We ran DFT-r2SCAN on an In atom (neighbours O at 2.14, 2.17, 2.24, 2.26 and 2.28 Å; H at 1.83 Å; nearest metal Ga at 3.01 Å; 1.83 Å from the defect) at an O vacancy holding one H (charge 0; as H on metal; the missing O was bonded to 3 In; nearest metals In at 2.0 Å, In at 2.1 Å, In at 2.1 Å, Ga at 3.5 Å and In at 3.8 Å) in a-In–Ga–Zn–O with cation ratio In:Ga:Zn = 3:1:1 (remark: not checked against measurements; a learned potential made the glass; it may ionize in a larger cell; this method's Ga and In couplings were 30 to 70% too small in two measured radicals; the isotropic part lacks core polarization; this form is never the stable one in HSE06) and found that its ¹¹⁵In isotropic hyperfine coupling constant is 144 MHz, its ¹¹⁵In A-tensor principal value (smallest by absolute value) is 133 MHz, its principal value of A(¹¹⁵In) with the second-largest magnitude is 135 MHz and its ¹¹⁵In A-tensor principal value (largest by absolute value) is 163 MHz. We ran RPBE-D3//r2SCAN+rVV10 on hexafluorobutadiene adsorbed on bare GaN(10-10) (non-dissociative adsorption, θ = 1.01 nm⁻²) (remark: not checked against measurements) and found that its binding energy to the surface (negative if bound) is -2.59 eV. When the band of the in-plane vibration of H bonded to three Mo (the lower in wavenumber of 2 such; one mode per cell) at the reacting site after the step N2H4 → NHNH2* + H* (N2H4 dissociates at a bond to H) on Mo(110) with 0.5 ML O in threefold hollows, (2×1) (1.1 nm² surface cell) is calculated with r2SCAN+rVV10 (remark: the product may have lower forms), the contribution of the assigned motion to the band is 78 %. When an O atom (bonded to 2 Hf at 1.99 to 2.21 Å and 2 Zr at 2.12 to 2.65 Å; 2.7 Å from the defect's centre; 4.0 Å into the orthorhombic Hf0.5Zr0.5O2 from the electrode's outer plane that the polarization points towards) at H on O's site (1.9 Å into the orthorhombic Hf0.5Zr0.5O2 from the electrode's outer plane that the polarization points towards) in a stack of orthorhombic Hf₀.₅Zr₀.₅O₂ thin film between (111)-oriented TiN electrodes, with 5.6 additional oxygen atoms per square nanometer is calculated with LAK ΔSCF on r2SCAN geometries (remark: atoms' shifts narrowly missed their lab check; one small model of the interface; the oxide has a head-to-head domain wall; the shift's zero is unsure by a few tenths of an eV), the O 1s binding-energy shift relative to the defect-free orthorhombic Hf₀.₅Zr₀.₅O₂ mean line, 3–5.5 Å from the metal interface is -0.51 eV. When gas-phase ligand exchange between AlHF₂ and BH₃ to form AlH₂F and BH₂F is calculated with PBE0-D3(BJ)//ωB97X-D3(BJ) (remark: not checked against measurements), the enthalpy change of the reaction at 298 K is 30.9 kJ/mol. When acetic acid adsorbed on hydroxylated α-Al2O3(1-102), with 4.1 terminal OH and 4.1 bridging OH per nm² (non-dissociative adsorption, θ = 0.82 nm⁻²) is calculated with r2SCAN+rVV10 (remark: a bond of the surface opens), the surface deformation energy is 3.79 eV, the energy cost of distorting the adsorbate from its free geometry to its adsorbed geometry is 2.79 eV, the interaction energy of the deformed adsorbate and surface is -8.65 eV and the non-local van der Waals contribution to the adsorption energy is -0.38 eV. We ran rev-vdW-DF2 on atomic P adsorbed on stepped Rh(211) (1.4 P/nm², most stable site) and found that its greatest distance moved by a host atom is 0.15 Å and its host-lattice distortion energy E_dist is 0.16 eV. We ran r2SCAN+rVV10 on a single In adatom on Ta(110) and found that its minimum adatom–Ta distance in the ground-state adsorption geometry is 2.83 Å, its zad − z_top(clean) at the lowest-energy site is 2.23 Å, its atoms-in-molecules (AIM) charge at the lowest-energy site is -0.12 e and its adatom local spin magnetic moment, magnitude, by Hirshfeld analysis at the energetically most favourable site is 0.00 Bohr magnetons. We ran r2SCAN molecular dynamics on one impact of a neutral 15 eV Ar atom on surface obtained by adding 10.2 Cl atoms per nm² to pristine Si(100) with tilted dimers in p(2×2) order (normal incidence (polar angle 0°), impact parameter 0.1 Å to the highest atom (Cl), 0.10 Å to Cl 1.0 Å above the top and 1.68 Å to Si at the top, slab temperature 0 K) (remark: not checked against measurements; one trajectory, not a mean) and found that its number of slab bonds broken and not re-formed between the remaining atoms after relaxation is 3 and its count of newly formed bonds among the remaining slab atoms after relaxation is 2. We ran DFT-r2SCAN on an O atom (bonded to 2 Ga and 1 Zn; 3.71 Å from the defect) at interstitial H (charge +1; as a hydroxyl; nearest metals Zn at 2.2 Å, Ga at 2.3 Å, Zn at 2.4 Å, Zn at 2.6 Å and Ga at 2.6 Å) in a-GaZnO (Ga:Zn = 1:1) (remark: such values missed their lab check; a learned potential made the glass) and found that its ¹⁷O QCC (C_Q) is 4.45 MHz and its EFG asymmetry parameter η is 0.46. When a single palladium adatom at an A-type step, with its square microfacet, on Ir(111) is calculated with transition-state theory on PBEsol with r2SCAN+rVV10's prefactor (remark: the same calculation in r2SCAN+rVV10 missed its lab check on barriers), the hopping rate per path along the step edge, at its foot, at 25 °C is 6.4 s⁻¹, the hopping rate per path along the step edge, at its foot, at 100 °C is 1600 s⁻¹, the hopping rate per path along the step edge, at its foot, at 250 °C is 850000 s⁻¹ and the hopping rate per path along the step edge, at its foot, at 400 °C is 2.8e+07 s⁻¹. When gaseous PtO(CH3)2(CO) is calculated with ωB97X-D3(BJ), the dipole moment is 4.07 D. When an O atom (neighbours Ga at 1.91 Å (which has 4 O), Zn at 2.08 Å (4 O), In at 2.25 Å (5 O), In at 2.31 Å (5 O); 2.26 Å from the defect) at an O vacancy (charge +2; the missing O was bonded to 1 In and 2 Ga; nearest metals In at 2.2 Å, Ga at 2.2 Å, Ga at 2.3 Å, In at 3.4 Å and Zn at 3.4 Å) in a-In–Ga–Zn–O with cation ratio In:Ga:Zn = 2:3:1 (1 eV line broadening, absolute energy scale set by the measured peak of ZnO) is calculated with r2SCAN with half a core hole (remark: such values missed their lab check; a learned potential made the glass), the O K-edge absorption onset at a cross section of 0.25 Mb is 531.68 eV, the centre of gravity of the oxygen K-edge X-ray absorption spectrum over 528–548 eV is 538.42 eV, the oxygen K-edge absorption peak energy (1st of 3 peaks) is 534.9 eV, the photon energy of O K-edge absorption peak 2 of 3 is 538.4 eV and the energy position of peak 3 of 3 in the O K-edge absorption spectrum is 547.4 eV. When the reaction 2 Ni(iPr-dad)2(g) + 3/2 SiHCl3(g) → Ni2Si(s) + 2 iPr-dad(g) + 1/2 SiCl4(g) + 2 CH3CHCH2(g) + 2 CH2CCH2(g) + 4 HCN(g) + 7/2 H2(g) + 5/2 HCl(g) (iPr-dad: 1,4-diisopropyl-1,4-diazabutadiene) is calculated with ωB97M(2) with measured sublimation enthalpies and rev-vdW-DF2's formation energy of the solid (remark: the same calculation in ωB97M-V missed its lab check), the enthalpy of reaction at 298 K is 10.91 eV. We ran r2SCAN on r2SCAN+rVV10 geometries on a surface Si atom (bonded to 3 C, and to C and Zn of the adsorbate; 0.1 Å below the adsorbate-free surface's top heavy atom) beside reacted ZnEt2 (split into C2H5Zn (on C and Si) and C2H5 (on Si)) on non-passivated (112̄0) surface of 4H-SiC (adsorbed at an areal density of 0.93/nm²) (remark: other products may be lower) and found that its ground-state Bader charge of Si is 2.65 e and its Bader charge on core-ionised Si, counting the hole's positive charge is 1.66 e. When an In atom (bonded to 5 O; 2.55 Å from the defect) at an O vacancy holding one H (charge +1; as H on metal; the missing O was bonded to 3 Ga; nearest metals Ga at 1.6 Å, Ga at 2.8 Å, Ga at 2.9 Å, In at 3.1 Å and Ga at 3.5 Å) in a-InGaO (In:Ga = 1:2) is calculated with LAK on r2SCAN geometries (remark: such values missed their lab check, which had only other elements; a learned potential made the glass), the quadrupole coupling constant C_Q of ¹¹⁵In is 332 MHz. We ran HSE06 ΔSCF on r2SCAN+rVV10 geometries on an O atom (bonded to O and Hf of the surface; accepting an H bond from O) of adsorbed atomic O on hydroxylated m-HfO₂(001) slab with 7.6 bridge-bonded OH per nm² of surface (adsorbed at an areal density of 0.95/nm²) (remark: not checked against measurements; less sure, as electrons probably drifted into a level that the hole pulls down) and found that its O 1s chemical shift referenced to the oxygen atom bonded to 2 H in the free H₂O molecule is -3.06 eV. When the protonolysis reaction GeCl(NH₂)₃(g) + NH₃(g) → Ge(NH₂)₄(g) + HCl(g) is calculated with ωB97X-D3(BJ), the S(TS) − ΣS(isolated starting reactants) at 298 K and 1 bar for step 1 of 2 on the singlet path is -169.6 J/(mol K) and the zero-point correction to the barrier measured from the separated reactants for step 1 of 2 on the singlet pathway is 14.6 kJ/mol. When F on O's site next to La on Zr's site in ZrSiO4 [I41/amd] (charge -1, spin 1/2, about Cs symmetry, nucleus: O with 1 Si at 1.62 Å and 2 Zr at 2.06 to 2.35 Å, 2.35 Å from the atom with the most spin) is calculated with r2SCAN on HSE06 geometries (remark: this charge is never the stable one), the ¹⁷O CQ is -2.77 MHz and the atomic spin population (Voronoi partitioning) is 0.011 electrons. When intact adsorbed RuO4 on bare cubic TaN(100), distorted (coverage 0.65 per nm²) is calculated with r2SCAN on r2SCAN+rVV10 geometries (remark: the thin slab distorts; the surface is metastable, as it has a lower form; partly dissociated, with a bond stretched by over 18%; may be in another magnetic state; a bond of the surface opens), the Φ_(surface+adsorbate) is 4.34 eV. We ran HSE06 ΔSCF on r2SCAN geometries on an O atom (of a hydroxyl; neighbours Zn at 2.08 Å (which has 4 O), In at 2.25 Å (5 O), In at 2.39 Å (6 O); H at 1.002 Å; 1.0 Å from the defect) at interstitial H (charge -1; as a hydroxyl; nearest metals In at 2.6 Å, Zn at 2.6 Å, In at 2.6 Å, In at 2.9 Å and Zn at 2.9 Å) in amorphous In-Zn oxide (In:Zn = 1:1) (remark: a learned potential made the glass; metals trap two of the electrons, and in HSE06 such forms are almost never as stable as charge +1; includes a lasting rearrangement of the glass; without the cell's charged background, about 0.2 eV higher per unit of positive charge) and found that its O 1s core-level binding energy shift relative to the O average in the defect-free film is 1.12 eV. We ran DFT-r2SCAN on a Ga atom (bonded to 4 O; 3.05 Å from the defect) at interstitial H (charge -1; as H on metal; nearest metals In at 1.8 Å, Ga at 2.0 Å, Zn at 2.0 Å, Ga at 2.8 Å and Ga at 3.1 Å) in a-In–Ga–Zn–O with cation ratio In:Ga:Zn = 3:2:1 (remark: such values missed their lab check; a learned potential made the glass; usually not the lowest form at this charge; the sign means little, as η is near 1) and found that its quadrupole interaction constant C_Q of the ⁷¹Ga nucleus is -19.7 MHz and its EFG asymmetry parameter η is 0.98. When one S atom on free-standing graphene with a single C vacancy whose 3 rim atoms are replaced by N (where the atom lands) is calculated with r2SCAN+rVV10, the highest harmonic wavenumber of the guest with the sheet frozen is 400 cm^-1, the harmonic vib. freq. of the guest (2nd highest, frozen host) is 357 cm^-1 and the 3rd highest harmonic normal-mode frequency of the guest with all host atoms frozen is 277 cm^-1. We ran RPBE on r2SCAN+rVV10 geometries on a shorted FeCAP made of (111)-oriented Pca21 Hf₀.₅Zr₀.₅O₂ and Ru(0001) electrodes (film of 6 cation layers, cation-ordered alloy, lattice-matched hcp Ru, sharp interfaces and one domain, cubic fluorite as the P = 0 reference, first metal plane of the top electrode made of Al, P up, toward the top interface) (remark: not checked against measurements) and found that its Ez in the film (+z along the out-of-plane polarization) is -2.1 MV/cm.